Q: What does DFT-r2SCAN give for SrInClBr2 in P21/m?
A: The mean electron effective mass is 0.98 m_e.

Q: What does DFT-PBEsol give for SrWS4 in I41/a?
A: The mean electron effective mass is 0.88 m_e.

Q: What does vdW-DF2 give for Rb3AsSe4 in I-43m?
A: The mean electron effective mass is 0.80 m_e.

Task: estimate the TASK result for Al2BP2As in I-4m2.
Answer: mean electron effective mass 0.34 m_e

Q: What does HLE17 give for CaBeSi2N4 in I-4?
A: The mean electron effective mass is 0.97 m_e.

Task: estimate the TM result for BeMg3Se2Te2 in Pmm2.
Answer: mean electron effective mass 0.31 m_e

Q: What does DFT (LDA) give for BeCdGe2As4 in I-4?
A: The mean electron effective mass is 0.20 m_e.

Task: estimate the DFT-r2SCAN result for CsRb2Na3P2 in R-3m.
Answer: mean electron effective mass 0.17 m_e

Task: estimate the r2SCAN+D3(BJ) result for PoAlGaS4 in I-4.
Answer: mean electron effective mass 0.46 m_e

Q: What does DFT-r2SCAN give for MgMnSe2 in Cm (remark: not the ground state)?
A: The mean electron effective mass is 1.79 m_e.

Q: What does DFT-r2SCAN give for Cd4S2SeTe in P3m1?
A: The mean electron effective mass is 0.11 m_e.

Task: estimate the DFT-PBEsol result for Ca6Bi3IBr2 in C2/m.
Answer: mean electron effective mass 0.17 m_e

Task: estimate the MGGAC result for Sr2HfS4 in Pbam.
Answer: mean electron effective mass 0.65 m_e

Q: What does DFT-HSE06 give for CdAlInO4 in Imma?
A: The mean electron effective mass is 0.28 m_e.

Task: estimate the DFT (LDA) result for Rb2Pb2S3 in C2/m.
Answer: mean electron effective mass 0.84 m_e

Q: What does r2SCAN+D3(BJ) give for HfRuI4Br2 in C2/m (remark: doubtful)?
A: The mean electron effective mass is 0.88 m_e.